We ran HSE06 on an antimony-on-tellurium antisite defect (Sb_Te) in Sb2Te3 (antimony(III) telluride) [C2/m] (site 4i at 0.43 0 0.14) (remark: further charges may be stable) and found that its (+1/-1) level relative to the valence band maximum is 0.40 eV and its (+1/-1) level's depth below the conduction band minimum is 0.12 eV. We ran r²SCAN with HSE06 band edges on a potassium self-interstitial (K_i) in KScO2 [R-3m] (remark: further charges may be stable) and found that its (+1/0) level relative to the valence band maximum is 4.87 eV. When a lanthanum vacancy defect (Vac_La) in monoclinic lanthanum tantalate is calculated with HSE06, the (+3/+2) level relative to the valence band maximum is 0.57 eV. We ran r2SCAN on Cu on In's site in amorphous InGaZnO4 (mean over sites) (remark: the same calculation in HSE06 failed its lab check; a learned potential made the glass) and found that its (0/-1) level relative to the valence band maximum is 0.81 eV and its (-1/-2) level relative to the valence band maximum is 2.54 eV. We ran HSE06 on a nitrogen–fluorine defect pair (N_O–F_O) in alpha-quartz silica (remark: F_O–N_O(+1) is lower with its parts further apart) and found that its (+2/+1) level relative to the valence band maximum is 0.55 eV and its (+2/+1) level's depth below the conduction band minimum is 7.26 eV. When C on O's site in ZnO [P63mc] (site 2b at 1/3 2/3 0.96) is calculated with r²SCAN with HSE06 band edges, the (+4/+3) level relative to the valence band maximum is 0.79 eV and the (+4/+3) level's depth below the conduction band minimum is 1.65 eV. We ran r²SCAN with HSE06 band edges on an yttrium vacancy defect (Vac_Y) in YOF (yttrium oxyfluoride) [Pnma] (remark: further charges may be stable) and found that its (+2/+1) level relative to the valence band maximum is 1.14 eV, its (+2/+1) level's depth below the conduction band minimum is 5.51 eV, its (+1/0) level relative to the valence band maximum is 1.26 eV, its (+1/0) level's depth below the conduction band minimum is 5.40 eV, its (0/-2) level relative to the valence band maximum is 1.79 eV and its (0/-2) level's depth below the conduction band minimum is 4.86 eV. We ran HSE06 on an oxygen-for-arsenic substitution (O_As) in CuGa2AsSe2 [I-4m2] (remark: further charges may be stable) and found that its (+1/-1) level relative to the valence band maximum is 0.47 eV and its (+1/-1) level's depth below the conduction band minimum is 0.41 eV. We ran DD-RSH-CAM on Ca on Ge's site in CaGeO3 perovskite [Pnma] (remark: further charges may be stable) and found that its (0/-1) level relative to the valence band maximum is 1.79 eV and its (0/-1) level's depth below the conduction band minimum is 3.39 eV. When a boron–aluminum defect pair (B_Si–Al_Si) in diamond cubic silicon is calculated with r2SCAN, the (-1/-2) level relative to the valence band maximum is 0.30 eV. We ran HSE06 on a germanium-on-magnesium antisite defect (Ge_Mg) in ordered Mg0.5Cd0.5GeAs2 [I-4] and found that its (+2/+1) level relative to the valence band maximum is 0.73 eV, its (+2/+1) level's depth below the conduction band minimum is 0.38 eV, its (+1/0) level relative to the valence band maximum is 0.86 eV and its (+1/0) level's depth below the conduction band minimum is 0.25 eV. We ran HSE06 on a carbon-for-bismuth substitution (C_Bi) in Hf3Ni4Bi4 [I-42m] (site 4e at 0 0 0.27) and found that its (+1/0) level relative to the valence band maximum is 0.16 eV and its (+1/0) level's depth below the conduction band minimum is 0.40 eV. When a nitrogen-for-sulfur substitution (N_S) in stannite CuZn2InS4 is calculated with HSE06 (remark: further charges may be stable), the (0/-1) level relative to the valence band maximum is 0.39 eV and the (0/-1) level's depth below the conduction band minimum is 1.65 eV. We ran DD-RSH-CAM on a chromium-for-copper substitution (Cr_Cu) in wurtzite-stannite Cu2HgGeS4 and found that its (+1/0) level relative to the valence band maximum is 1.57 eV and its (+1/0) level's depth below the conduction band minimum is 0.02 eV. We ran r²SCAN with HSE06 band edges on Fe on Si's site in BaSiO3 [P212121] and found that its (+2/+1) level relative to the valence band maximum is 0.61 eV. We ran r²SCAN with HSE06 band edges on Cr on Mg's site in MgSeO4 [Cmcm] (remark: further charges may be stable) and found that its (0/-2) level relative to the valence band maximum is 4.16 eV and its (0/-2) level's depth below the conduction band minimum is 1.18 eV. When a tungsten-for-niobium substitution (W_Nb) in Ca3Al3NbSi2O14 [P321] is calculated with r²SCAN with HSE06 band edges, the (+1/0) level relative to the valence band maximum is 4.22 eV, the (+1/0) level's depth below the conduction band minimum is 1.38 eV, the (0/-1) level relative to the valence band maximum is 5.01 eV and the (0/-1) level's depth below the conduction band minimum is 0.58 eV. We ran HSE06 on interstitial H in Cu2HgSiTe2Se2 [C2] and found that its (+1/-1) level relative to the valence band maximum is 0.43 eV and its (+1/-1) level's depth below the conduction band minimum is 0.40 eV. We ran HSE06 on a chlorine-for-selenium substitution (Cl_Se) in TeSe [P1] (site 1a at 0.5 0.23 0.68) (remark: further charges may be stable) and found that its (+1/0) level relative to the valence band maximum is 0.67 eV, its (+1/0) level's depth below the conduction band minimum is 0.35 eV, its (0/-1) level relative to the valence band maximum is 0.75 eV and its (0/-1) level's depth below the conduction band minimum is 0.27 eV. When interstitial Sb in orthorhombic Sb2Se3 [Pnma] is calculated with HSE06 (remark: further charges may be stable; The perfect crystal gains by a distortion that a defect or a carrier set off in another calculation, so it is probably unstable at 0 K, and these numbers are for the undistorted form), the (+3/+1) level relative to the valence band maximum is 0.04 eV, the (+3/+1) level's depth below the conduction band minimum is 0.84 eV, the (+1/0) level relative to the valence band maximum is 0.86 eV, the (+1/0) level's depth below the conduction band minimum is 0.03 eV, the (0/-1) level relative to the valence band maximum is 0.86 eV and the (0/-1) level's depth below the conduction band minimum is 0.02 eV. When Ca on La's site next to a vacancy of Al in rhombohedral LaAlO3 [R-3c] is calculated with HSE06 (remark: the host may rearrange around Ca_La–v_Al(0); a level of Ca_La–v_Al may be missing), the (0/-4) level relative to the valence band maximum is 1.44 eV and the (0/-4) level's depth below the conduction band minimum is 4.02 eV. We ran r²SCAN with HSE06 band edges on a cobalt-for-magnesium substitution (Co_Mg) in ordered Mg0.75Zn0.25O [Cm] (site 2a at 0.25 0 0.92) and found that its (+2/+1) level relative to the valence band maximum is 0.47 eV. When a germanium-for-phosphorus substitution (Ge_P) in AsP5 [Cm] (site 2a at 0.04 0 0.49) is calculated with HSE06, the (0/-1) level relative to the valence band maximum is 0.05 eV and the (0/-1) level's depth below the conduction band minimum is 0.72 eV. We ran r²SCAN with HSE06 band edges on interstitial H in matlockite-type SrClF [P4/nmm] (remark: further charges may be stable) and found that its (+1/-1) level relative to the valence band maximum is 4.52 eV and its (+1/-1) level's depth below the conduction band minimum is 2.85 eV. When a chlorine-for-sulfur substitution (Cl_S) in 1T-platinum disulfide is calculated with HSE06 (remark: further charges may be stable), the (+1/0) level relative to the valence band maximum is 0.74 eV and the (+1/0) level's depth below the conduction band minimum is 0.48 eV. We ran r²SCAN with HSE06 band edges on a nitrogen-for-oxygen substitution (N_O) in kyanite (Al2SiO5) (site 2i at 0.26 0.5 0.72) and found that its (+3/+2) level relative to the valence band maximum is 0.15 eV. We ran r²SCAN with HSE06 band edges on a nitrogen self-interstitial (N_i) in Sm2O2(CN2) [P-3m1] (remark: further charges may be stable; 4f levels left out) and found that its (+3/+2) level relative to the valence band maximum is 0.38 eV. We ran HSE06 on Sb vacancy in Ti2Ni2GaSb [I-42d] and found that its (+1/0) level relative to the valence band maximum is 0.49 eV and its (+1/0) level's depth below the conduction band minimum is 0.22 eV. When interstitial hydrogen (H_i) in Ba2AgSb [Fm-3m] is calculated with DD-RSH-CAM (remark: further charges may be stable), the (+1/-1) level relative to the valence band maximum is 0.25 eV and the (+1/-1) level's depth below the conduction band minimum is 0.08 eV. We ran r²SCAN with HSE06 band edges on Nb on Zr's site in K2Zr(BO3)2 [R-3m] and found that its (+1/0) level relative to the valence band maximum is 3.38 eV, its (+1/0) level's depth below the conduction band minimum is 1.92 eV and its (0/-1) level's depth below the conduction band minimum is 0.56 eV. We ran r²SCAN with HSE06 band edges on N on O's site in β-Sr2SiO4 [P21/c] (site 4e at 0.29 0.0 0.57) and found that its (+3/+2) level relative to the valence band maximum is 0.55 eV. When B on Ge's site in Sr2GaGeN [P21/m] is calculated with DD-RSH-CAM (remark: further charges may be stable), the (0/-1) level relative to the valence band maximum is 0.09 eV and the (0/-1) level's depth below the conduction band minimum is 0.42 eV.